Computed values

The point defect $\mathrm{Ru_{Ti}}$ in rutile (titania) (charge +1, spin 3/2, about D2h symmetry, nucleus: Ti with 6 O at 1.90 to 2.00 Å, 3.01 Å from the atom with the most spin, mean of 2 alike) was studied in PBEsol on HSE06 geometries (remark: not checked against measurements), where its ⁴⁷Ti QCC equals -13.2 MHz.
The reaction Hf-N-H* + TiCl4 → Hf-N-TiCl3* + HCl (next cycle's ligand exchange; following N-H* + HfCl4 → N-HfCl3* + HCl and then N-HfCl3* + NH3 → N-HfCl2(NH2)* + HCl and then N-HfCl2(NH2)* + NH3 → N-HfCl(NH2)2* + HCl and then N-HfCl(NH2)2* + NH3 → N-Hf(NH2)3* + HCl; the grafted Hf is bonded to one N and two NH2 of the surface) on NH$_{2}$/NH-terminated β-Si$_{3}$N$_{4}$(0001) (6.0 NH$_{2}$ nm⁻², 6.0 NH nm⁻²) (1.50 nm² surface cell) was studied in r2SCAN+rVV10, where its ZPE contribution to the adsorption energy of the precursor state before reaction equals 0.06 eV and its ΔE$_{ZPE}$ of the overall reaction, from separated reactants to separated products equals -0.16 eV.
Zn substituting for Al at the Σ3 (111)[1$\bar{1}$0] symmetric tilt grain boundary in CsCl-type RuAl (solute coverage 6.49 atoms/nm²) was studied in DFT-r2SCAN, where its d$_{min}$(Zn-Ru) equals 2.63 Å, its d$_{min}$(Zn-Al) equals 3.12 Å, its Q$_{Bader}$ of solute Zn equals 0.36 e and its expansion normal to the boundary relative to the clean boundary equals 0.00 Å.
Within HSE06 on r2SCAN geometries, a Ga atom (with a share of the trapped electrons; neighbours O at 1.88, 1.90 and 1.91 Å; nearest metal Ga at 2.56 Å; 1.63 Å from the defect) at an O vacancy with one H 2.8 Å away (charge -1; as H on metal; the missing O was bonded to 2 Ga and 2 Zn; the metals nearest to the vacant site are Ga at 1.5 Å, Ga at 1.6 Å, Zn at 2.5 Å, Zn at 2.8 Å and Ga at 3.6 Å) in low-density amorphous structure of InGaZnO$_{4}$ at 5.24 grams per cubic centimetre (remark: such values missed their lab check; a learned potential made the glass; metals trap two of the electrons, and in HSE06 such forms are almost never as stable as charge +1) is found to have a C_Q(⁷¹Ga) of 17.9 MHz and an electric field gradient asymmetry parameter of 0.30.